Calculated properties

GGA-PBEsol run on Ba3B6Ge2O16 (space group P-1), +1% biaxial strain in the (001) plane finished: unit-cell parameter a = 5.147 angstrom, lattice parameter b = 7.722 angstrom, c-axis lattice parameter = 8.605 angstrom, density = 4.489 g/cm³, ⟨dNN⟩ = 1.603 angstrom, shortest center-to-vertex distance in the O coordination polyhedron = 1.345 angstrom
GGA-PBE run on MnFe2Co4Ni5 (space group Pmm2), -0.8% biaxial strain in the (001) plane finished: unit-cell parameter a = 3.506 angstrom, lattice parameter b = 3.525 angstrom, c-axis lattice parameter = 10.77 angstrom, density = 8.684 g/cm³, ⟨dNN⟩ = 2.486 angstrom, shortest center-to-vertex distance in the Ni coordination polyhedron = 2.486 angstrom
GGA-PBE run on B2 CoAl (space group Pm-3m), at p = 15 GPa finished: unit-cell parameter a = 2.784 angstrom, density = 6.613 g/cm³, ⟨dNN⟩ = 2.411 angstrom, shortest center-to-vertex distance in the Co coordination polyhedron = 2.411 angstrom, maximum distance from Co to its first-shell neighbors = 2.411 angstrom, dilatation ΔV/V = -6.924 %; vs observed: CoAl (CsCl type, Pm-3m) at ambient pressure: a = 2.86 Å; CoAl (B2, Pm-3m) at ambient pressure: density 6.14 g/cm³ (from lattice parameters)
r²SCAN run on Ti4AlC2As (space group P-6m2), +2% uniaxial deformation along [1-100] finished: unit-cell parameter a = 3.166 angstrom, c-axis lattice parameter = 12.84 angstrom, density = 4.797 g/cm³, ⟨dNN⟩ = 2.287 angstrom, shortest center-to-vertex distance in the Ti coordination polyhedron = 2.127 angstrom, maximum distance from Ti to its first-shell neighbors = 2.173 angstrom
GGA-PBE run on Li16Ta2N8O (space group R-3), +1.5% isotropic strain within the (0001) plane finished: unit-cell parameter a = 6.070 angstrom, c-axis lattice parameter = 25.18 angstrom, density = 3.727 g/cm³, ⟨dNN⟩ = 2.022 angstrom, shortest center-to-vertex distance in the O coordination polyhedron = 1.936 angstrom, maximum distance from O to its first-shell neighbors = 2.068 angstrom
GGA-PBE run on Ta2NbN3 (space group P-6) finished: unit-cell parameter a = 5.237 angstrom, c-axis lattice parameter = 2.920 angstrom, density = 11.90 g/cm³, ⟨dNN⟩ = 2.090 angstrom
PBE+U run on ZnGeVO4 (space group Pnma) finished: unit-cell parameter a = 10.78 angstrom, lattice parameter b = 6.212 angstrom, c-axis lattice parameter = 5.019 angstrom
r²SCAN run on ScGaAl2P4 (space group P4/mmm), +3% isotropic strain within the (001) plane finished: unit-cell parameter a = 3.751 angstrom, c-axis lattice parameter = 10.09 angstrom, density = 3.422 g/cm³, ⟨dNN⟩ = 2.491 angstrom, shortest center-to-vertex distance in the Sc coordination polyhedron = 2.624 angstrom, maximum distance from Sc to its first-shell neighbors = 2.652 angstrom